Calculated properties

1. monolayer SnTe (SnS type), at -2% strain along the armchair axis with the other axis held, in a form that is relaxed from a start with the two planes slid opposite ways, and the metals close together between the chalcogens, on the polar form's lattice: LDA (remark: not checked against measurements; the gap closes, so it's sensitive to the k-mesh; it has no polar well) ΔE vs. the polar structure 271.62 meV per 4-atom cell
2. SnS-type single-layer SnSiSSe (top sublayer Si + Se, bottom sublayer Sn + S), energy minimum from a 2 × 2 cell search, on the polar lattice, sym. P1: r2SCAN+rVV10 (remark: not checked against measurements; the gap closes away from the polar form, so it's sensitive to the k-mesh; only roughly relaxed, and may have returned to the polar or another known form) ΔE vs. the polar structure -100.00 meV per 4-atom cell